Computed values

formula & space group & system & method & result \\
\hline
tetragonal Zr-Ga-Al compound ZrGaAl₂ & I4/mmm & at p = 20 GPa & WC & density of states within about 0.2 eV of the Fermi energy 0.294 states/eV per atom; mean magnitude of the group velocity on the Fermi surface 6.708 10⁵ m/s \\
cubic Ti-W compound TiW & Fd3̄m & - & r2SCAN & density of states within about 0.2 eV of the Fermi energy 1.390 states/eV per atom; mean magnitude of the group velocity on the Fermi surface 4.243 10⁵ m/s \\
cubic Nb-Co-Zn compound NbCo₂Zn & Fm3̄m & - & PBEsol & density of states within about 0.2 eV of the Fermi energy 0.660 states/eV per atom; mean magnitude of the group velocity on the Fermi surface 2.300 10⁵ m/s; spin polarisation in the vicinity of the Fermi level 55.65 %; largest local magnetic moment (spin contribution) 0.538 μB \\
cubic Lu-Al compound LuAl & Pm3̄m & uniaxial strain ε = -0.8% along [001] & PBEsol & density of states within about 0.2 eV of the Fermi energy 0.401 states/eV per atom; mean magnitude of the group velocity on the Fermi surface 6.361 10⁵ m/s; E_strained − E_unstrained 0.127 meV/atom; uniaxial stress (+ tensile, − compressive) -0.274 GPa \\